DFT results

Task: estimate the r2SCAN+rVV10 result for Bi4SnS7 (space group Cm).
Answer: bulk modulus (K) 41.7 GPa

Q: What does r2SCAN give for La4Au3Al (space group Pmm2)?
A: The bulk modulus (K) is 61.1 GPa.

Task: estimate the r2SCAN result for Y2ZnO4 (space group C2/m).
Answer: bulk modulus (K) 123 GPa

Q: What does r2SCAN give for Sr10Ge6F (space group I-42m)?
A: The bulk modulus (K) is 34.5 GPa.

Q: What does r2SCAN give for CaRh2RuO6 (space group R3)?
A: The bulk modulus (K) is 193 GPa.

Q: What does r2SCAN give for Zr2V3Ru (space group P63/mmc)?
A: The bulk modulus (K) is 161 GPa.

Task: estimate the r2SCAN result for ZrVAl6 (space group P4/mmm).
Answer: bulk modulus (K) 118 GPa

Task: estimate the r2SCAN result for Zr9Ir7In14 (space group Fm-3m).
Answer: bulk modulus (K) 116 GPa